formula & space group & method & remark & enthalpy of formation [eV atom⁻¹] \\
\hline
ordered Hg0.25Mg0.25Zn0.5Se0.25Te0.75 & Pm & MACE-MPA-0 (machine-learned potential) & - & -0.53 \\
K2Li2PtO4 (potassium lithium platinum oxide) & C2/m & r2SCAN+D3(BJ)-ATM & - & -1.54 \\
LaNi2Ga intermetallic & R-3m & TPSS & doubtful: it includes the strain energy of another functional's geometry & -0.49 \\
ordered Mg0.5Cd0.5S & Pc & PET-OMat-S+D3(BJ) (machine-learned potential) & - & -1.04 \\
Sr4Sb2O & I4mm & hybrid DFT (HSE06) & doubtful: it includes the strain energy of another functional's geometry & -1.70 \\
SbPO5 & P4/nmm & SevenNet-0 (machine-learned potential) & - & -1.73 \\
CoGe2 (cobalt digermanide) & Pnnm & LAK & doubtful: it includes the strain energy of another functional's geometry & 0.28 \\
ScNiCuZn intermetallic & F-43m & DFT-LDA & - & -0.35 \\
ordered AgGa0.5Al0.5S2 & I-4 & DFT (PBEsol) & - & -0.64 \\
Ti4AlSiC2 & P-6m2 & vdW-DF3-opt1 & doubtful: it includes the strain energy of another functional's geometry & -0.84 \\
MgPb3SeTe3 & R3m & DFT (PBEsol) & - & -0.37 \\
ZrPtCuSn intermetallic & F-43m & hybrid DFT (HSE06) & - & -0.68 \\
ordered Hf0.5Ti0.5WSi2 & Pm & DFT-LDA & doubtful: it includes the strain energy of another functional's geometry & -0.45 \\
La2GaSe & R-3m & r2SCAN+SOC & - & -1.40 \\
ordered In0.2Ga0.6Al0.2Sb & R3m & DFT (r2SCAN) & - & -0.22 \\
TiNbCu intermetallic & P4/nmm & optPBE-vdW & - & -0.09 \\
Na3InP2O8 & C2/m & DFT (r2SCAN) & - & -2.38 \\
Sr2Al3 & Fdd2 & PET-OMAD-S (machine-learned potential) & - & -0.19 \\
GePb4C4Sn & I-4 & DFT (r2SCAN) & - & 1.10 \\
CuCdAlTe3 (copper cadmium aluminum telluride) & Cm & SCAN & doubtful: it includes the strain energy of another functional's geometry & -0.40 \\
PdCu5 intermetallic & Cmmm & AM05 & doubtful: it includes the strain energy of another functional's geometry & -0.06 \\
CaTlAlS4 (calcium thallium aluminum sulfide) & Cmcm & DFT-LDA & doubtful: it includes the strain energy of another functional's geometry & -1.11 \\
Y2PtAg intermetallic & Fm-3m & DFT (PBEsol) & - & -0.77 \\
V4ZnAlC2 (vanadium zinc aluminum carbide) & P-6m2 & MS2 & doubtful: it includes the strain energy of another functional's geometry & -0.43 \\